Calculated properties

- dimolybdenum nitride (I4$_1$/amd, No. 141), interstitial nickel (Ni$_{\mathrm{i}}$) diffusion: HSE06 on r2SCAN geometries (remark: not checked against measurements; the host's order may not be its lowest; the perfect host can distort, which makes this less sure; a lower, rearranged form of the interstitial may be missing; a hybrid on so coarse a k-mesh is unreliable in a metal) barrier to long-range 3D migration 1.98 eV
- tetragonal (P42/nmc) HfO2 with In on 6.25% of the cation sites and compensating vacancies on 1.56% of the O sites, clamped to the polar phase's (111) plane at -2% biaxial strain, in its own lowest orientation, one quasi-random Hf30In2O63 cell: LDA (remark: the same calculation in r2SCAN+rVV10 missed its lab check; the tetragonal cell is distorted, and is tetragonal only on average) mean static dielectric constant at fixed strain 21.6, static ε^S$_{33}$ in the film frame, fourfold axis at ~55° to the film normal 18.4, minimum principal static dielectric constant (clamped, constant strain) 16.7, ε$_2$^S (static, ε$_1$^S ≤ ε$_2$^S ≤ ε$_3$^S, principal values) 20.1, highest principal static k value at fixed strain 28.2
- the gas-phase reaction InMe2(NHtBu) → InMe2 + NHtBu: a collision-limit estimate on r2SCAN-D4//PBE0-D3(BJ) (remark: not checked against measurements) maximum possible log10 k∞ at 200 °C, k∞ in s⁻¹ -9.8, maximum possible log10 k∞ at 300 °C, k∞ in s⁻¹ -4.6, maximum possible log10 k∞ at 400 °C, k∞ in s⁻¹ -0.9
- the aqueous cleavage of the Si-C bond of Si(OH)3-CH2Cl (a cluster model of a low-k film, as made or after a plasma) by acid hydrolysis with H3O⁺, 3 further explicit waters, etchant at 1 mol/L, an alternative to the lowest path found, associative path: LC-ωPBE-D3(BJ)/SMD//B3LYP-D4 (remark: this method missed its lab check; probably too high, as the hydronium must stay beside the bond) ΔG‡(25 °C, largest rise from reactants or any earlier minimum) 205.9 kJ mol⁻¹
- SiMe2Cl2 adsorbed on α-cristobalite SiO2(101) with 4.9 single silanols per nm², coverage 0.61 per nm², intact: rev-vdW-DF2//r2SCAN+rVV10 (remark: the same calculation in r2SCAN+rVV10 missed its lab check) binding energy to the surface (negative if bound) -0.48 eV
- Nb$_5$Ge$_3$B (P6$_3$/mcm, No. 193), r2SCAN structure: r2SCAN with spin–orbit coupling ballistic conductance per unit area across the (0001) plane 0.512 ×10¹⁵ S/m², ballistic conductance per unit area across the (10$\bar{1}$0) plane 0.418 ×10¹⁵ S/m², ballistic conductance per unit area across the (11$\bar{2}$0) plane 0.420 ×10¹⁵ S/m², ballistic conductance per unit area across the (10$\bar{1}$1) plane 0.468 ×10¹⁵ S/m²
- freestanding (101)-oriented Hf$_{0.5}$Zr$_{0.5}$O$_2$ thin film 4 cation layers thick, cut from the ferroelectric orthorhombic Pca2_1 phase, polar axis c, Hf and Zr in alternate planes, with 1 × (OH⁻ added on the positive face and H⁺ added on the negative face) per 37 Å² cell: one-shot HSE06 on r2SCAN+rVV10 orbitals and geometries (remark: this method missed its lab check; sensitive to the arrangement of H; the k-mesh can miss a band edge) ionisation energy from the bulk band edge (polarisation's positive face) 6.94 eV, bulk-based ionization potential (IP) of the negative polar face 7.15 eV
- anatase TiO2 (I41/amd), Fe on Ti's site, charge +2, spin 2, about Cs symmetry, nucleus: O with 1 Fe at 1.83 Å and 2 Ti at 2.04 to 2.06 Å, 1.83 Å from the atom with the most spin, mean of 2 alike: r2SCAN on HSE06 geometries (remark: a lower, rearranged state exists) electric quadrupole interaction constant eQV_zz/h of O-17 -4.78 MHz, spin-up minus spin-down electron count in the atom's Voronoi cell 0.187 electrons
- CaCu5-type SrCu5 (P6/mmm), r2SCAN structure: LAK + Boltzmann transport with a constant mean free path (remark: the same calculation in r2SCAN missed its lab check) 295 K Hall concentration (unsigned, from the mean Hall coefficient) 5.35 ×10²² cm⁻³, carrier Hall mobility normalised to a mean free path of 1 nm at 295 K 1.10 cm²/(V s)
- dissociation of adsorbed AlCl3I into AlCl2I* and Cl* on Al-terminated θ-CuAl2(001): optB88-vdW//rev-vdW-DF2 (remark: this method puts whole depositions too far uphill) reaction energy for separately adsorbed reactants and products -0.19 eV
- a-HfO$_2$ with OH coverage of 6.7 nm⁻², O atom (bonded to C, and to Hf of the surface) of intact adsorbed benzaldehyde, coverage 0.84 per nm²: r2SCAN on r2SCAN+rVV10 geometries (remark: one small patch, and a learned potential made the glass) ground-state partial charge on O from Bader analysis -1.19 e, O Bader charge (core-hole state, incl. hole charge) -0.72 e, number of electrons gained by the adsorbate on core-hole formation from Bader analysis, which overestimates the charge transfer 0.17
- gas-phase reaction BiH2(nPr) → BiH + C3H8: PBE0-D3(BJ) (remark: not checked against measurements; spin-orbit coupling is treated only roughly) reaction enthalpy ΔH$_r$ at T = 298 K -18.8 kJ mol⁻¹, entropy of reaction at 298 K and 1 bar 128 J/(mol K)
- the gas-phase dissociative ionization e⁻ + SiHFI2 → SiFI2 + H⁺ + 2 e⁻: CCSD(T)//ωB97X-D3(BJ) (remark: not checked against measurements) thermochemical threshold at 0 K 17.35 eV
- a free-standing (001) film of 6 cation layers cut from polar orthorhombic (Pca21) ZrO2, polar axis c, with 1 H2O taken up on each face and 1 × (H⁺ taken off on the positive face and H⁺ added on the negative face) per 27 Å² cell: r2SCAN+rVV10 (remark: not checked against measurements) mean QTAIM charge of the cations in cation plane 1 from the surface at the positive end of the polarization 2.64 e, mean QTAIM charge of the cations in cation plane 2 from the surface at the positive end of the polarization 2.68 e, mean QTAIM charge of the cations in cation plane 3 from the surface at the positive end of the polarization 2.68 e, mean QTAIM charge of the cations in cation plane 4 from the surface at the positive end of the polarization 2.68 e, mean QTAIM charge of the cations in cation plane 5 from the surface at the positive end of the polarization 2.68 e, mean QTAIM charge of the cations in cation plane 6 from the surface at the positive end of the polarization 2.68 e
- gas-phase dissociative ionization e⁻ + Ga(acac) → Ga⁺ + acac + 2 e⁻, acac: acetylacetonato: r2SCAN-D4//ωB97X-D3(BJ) (remark: not checked against measurements) thermochemical threshold at 0 K 10.49 eV
- the gas-phase dissociative ionization e⁻ + Y(SH)2 → Y(SH)⁺ + SH + 2 e⁻: CCSD(T)//ωB97X-D3(BJ) (remark: not checked against measurements) thermochemical threshold at 0 K 9.97 eV